Task: estimate the r2SCAN meta-GGA result for Sc4In3Al [P4/mmm, tetragonal].
Answer: formation energy from the elements -0.5 eV/atom

Q: What does r2SCAN meta-GGA give for CaBi2UO8 [Cmmm, orthorhombic]?
A: The formation energy from the elements is -2.2 eV/atom.

Task: estimate the r2SCAN meta-GGA result for Nb4Fe2C [Fd-3m, cubic].
Answer: formation energy from the elements -0.2 eV/atom

Task: estimate the r2SCAN+U result for Li11Co2O8 [Pmm2, orthorhombic].
Answer: formation energy from the elements -1.9 eV/atom

Task: estimate the r2SCAN meta-GGA result for CaPtP2O7 [Imma, orthorhombic].
Answer: formation energy from the elements -2.3 eV/atom

Q: What does r2SCAN+rVV10 give for Rb2NaNbSe4 [Fddd, orthorhombic]?
A: The formation energy from the elements is -1.2 eV/atom.

Task: estimate the r2SCAN meta-GGA result for MnRhPtIn [I-4m2].
Answer: formation energy from the elements -0.6 eV/atom

Q: What does r2SCAN meta-GGA give for Zr3Fe8Si [R3m, rhombohedral]?
A: The formation energy from the elements is -0.2 eV/atom.